DFT results

AlN (aluminium nitride), Ca dopant on an Al site adjacent to a C dopant on a N site, charge +1, spin 1/2, about Cs symmetry, nucleus: Al with 4 N at 1.86 to 1.94 Å, 1.94 Å from the atom with the most spin by DD-PBE0 on HSE06 geometries (remark: this charge is never the stable one) -> e²qQ/h of ²⁷Al 9.36 MHz, spin density integrated over the atom's Voronoi cell -0.002 electrons
α-aluminium oxide (space group R3̄c), Tc dopant on an Al site, charge +1, spin 3/2, about C3 symmetry, nucleus: Al with 6 O at 1.82 to 2.05 Å, 2.72 Å from the atom with the most spin by r2SCAN on HSE06 geometries -> e²qQ/h of ²⁷Al 5.88 MHz, spin density integrated over the atom's Voronoi cell 0.002 electrons